NbZr4Te4 (I4/m) | r²SCAN | magnetic moment per atom 0.0 μB/atom
ThTb3Na3Cl16 (C2) | r²SCAN (remark: 4f moments left out) | magnetic moment per atom 0.0 μB/atom
SrAl2S4 (Cccm) | r2SCAN+rVV10 | magnetic moment per atom 0.0 μB/atom
Na4O4H2 (Cm) | r²SCAN | magnetic moment per atom 0.0 μB/atom
PdLi2Si3 (P63/mmc) | r²SCAN | magnetic moment per atom 0.0 μB/atom
Th3In5Po2 (I4/mmm) | r²SCAN | magnetic moment per atom 0.0 μB/atom
FeLa2LiO6 (R-3) | r2SCAN+U | magnetic moment per atom 0.0 μB/atom
V2HfN (P4/nmm) | r2SCAN+rVV10 | magnetic moment per atom 0.0 μB/atom
MgGe14MoO32 (Cmmm) | r2SCAN+rVV10 | magnetic moment per atom 0.0 μB/atom
SrSeF (Cmce) | vdW-DF3-opt2 | magnetic moment per atom 0.0 μB/atom
PbAs2O6 (P-31m) | r²SCAN | magnetic moment per atom 0.0 μB/atom
CuKO2 (Cmcm) | r2SCAN+rVV10 | magnetic moment per atom 0.0 μB/atom
ZnO2H2 (P212121) | r2SCAN+rVV10 | magnetic moment per atom 0.0 μB/atom
Y3AsS3 (Pm-3m) | r²SCAN | magnetic moment per atom 0.0 μB/atom
rock-salt ZrC | r²SCAN | magnetic moment per atom 0.0 μB/atom
Pd3Zr (Pm-3m) | r²SCAN | magnetic moment per atom 0.0 μB/atom